Calculated properties

Crystal; Space group; System; Theory; V/N [Å3/atom]
LuMnSn2; Pbam; -; r2SCAN; 22
Hf2MoTl; P4/mmm; -; r2SCAN; 20
Ac5SiSe4; I4/m; -; r²SCAN+rVV10; 32
Mg2VN3; Cc; -; r2SCAN; 10
DyMn2Si2; I4/mmm; -; r2SCAN; 16
ZrTaS4; P2/m; -; r²SCAN+rVV10; 21
Hf4CN; I41md; no spin; r2SCAN; 16
ZrMnGe; Pnma; -; r²SCAN+rVV10; 17
ordered Hg0.2Zn0.8Te0.2Se0.8; I-4m2; -; r²SCAN+rVV10; 25
sulvanite-type Cu3NbTe4; -; -; HSE06; 27
La2SnO; P4/nmm; -; r²SCAN+rVV10; 26
Y18Cu6SnSi5S42; R3; -; r²SCANh; 20
Cs12CaHg11Sb12Se36; Cm; -; HSE06; 35
Y2Ir2Ge; C2/c; -; r2SCAN; 20
PdZr15O32; P1; -; r2SCAN; 11
Hf6Co23; Fm-3m; -; r²SCAN+rVV10; 13
SrNi4O8; R-3m; -; r²SCAN+U; 13
NiTaO4; I41md; -; r2SCAN; 11
Ni5RhIn3Sn3; Pmm2; -; r2SCAN; 17
Zn8NiTa15N32; C2; -; r²SCANh; 12
AgAl15Bi8As8; C2; -; r²SCAN+rVV10; 27
Mn2Fe5Al; P4/mmm; -; r2SCAN; 12
CaPd6As4; P-6m2; -; r2SCAN; 17
In2SnS; I-42d; -; HSE06+D3; 30